{"formula": "HfTiSe2Te2", "sg": "P3m1", "case": "+2% biaxial strain in the (0001) plane", "xc": "r²SCAN+rVV10", "volume per atom [Å³/atom]": 27.3}
{"formula": "BaLa2O6Sn", "sg": "R3, #146", "xc": "DFT (PBEsol)", "remark": "without LO-TO splitting", "top zone-centre optical mode [cm^-1]": 555}
{"formula": "C2GaSnZr4", "sg": "P-6m2, #187", "xc": "DFT (PBEsol)", "stiffness matrix element C33 [GPa]": 247.2, "stiffness matrix element C44 [GPa]": 97.80, "Poisson's ratio (Hill)": 0.223, "longitudinal acoustic velocity (polycrystalline average) [km s⁻¹]": 6.169, "polycrystalline shear wave velocity [km s⁻¹]": 3.685, "elastic Debye temperature θ_D [K]": 471.4}
{"formula": "Cu4LaPd", "sg": "Cmmm, #65", "xc": "DFT (PBEsol)", "remark": "without LO-TO splitting", "top zone-centre optical mode [cm^-1]": 270}
{"formula": "AgCa2IO6", "sg": "R3, #146", "case": "uniaxial strain ε = +4.5% along [1-100]", "xc": "DD-r²SCANH", "calculated minimum direct band gap [eV]": 4.060}
{"formula": "La3ZnSn2", "sg": "P4/mmm", "xc": "PET-MAD-S 1.6 (machine-learned potential)", "compression modulus [GPa]": 47}
{"formula": "MgZn3Te4", "sg": "P-43m", "xc": "hybrid DFT (HSE06)", "formation energy from the elements [eV per atom]": -0.71}
{"formula": "ordered Cd0.5Hg0.5S", "sg": "I-42d, #122", "xc": "PBEsol+D3(BJ)", "volume per atom [Å³/atom]": 24.8}